{"compound": "EuRuGe", "space_group": "P4/nmm", "method": "r2SCAN", "optical dielectric constant (real part, 633 nm)": 1.1, "ε2 at 633 nm": 14}
{"compound": "Ta6NbPt", "space_group": "Amm2", "method": "r2SCAN", "optical dielectric constant (real part, 633 nm)": -11, "ε2 at 633 nm": 25}